{"formula": "protonolysis reaction RhCl3(g) + N2H4(g) → Rh(NH2NH)Cl2(g) + HCl(g)", "xc": "ωB97M-V//ωB97X-D3(BJ)", "remark": "this method missed its lab check on transition metals' reaction enthalpies; a ground state's spin is unsure", "reaction enthalpy ΔHr (298 K) [kJ/mol]": -101.3, "reaction Gibbs energy ΔrG at 100 °C and 1 bar [kJ/mol]": -91.7, "reaction Gibbs energy ΔrG at 200 °C and 1 bar [kJ/mol]": -89.6, "reaction Gibbs energy ΔrG at 300 °C and 1 bar [kJ/mol]": -87.6, "reaction Gibbs energy ΔrG at 400 °C and 1 bar [kJ/mol]": -85.8}